With PW6B95-D3(BJ)//ωB97X-D3(BJ), we obtain for the reactant complex of the gas-phase protolysis W((CH3)3CN)2(N(CH3)2)2 + HCOOH → W((CH3)3CN)2(N(CH3)2)(HCOO) + HN(CH3)2 (singlet) (remark: not checked against measurements) a 298 K enthalpy referenced to the isolated reactants of -34.3 kJ/mol.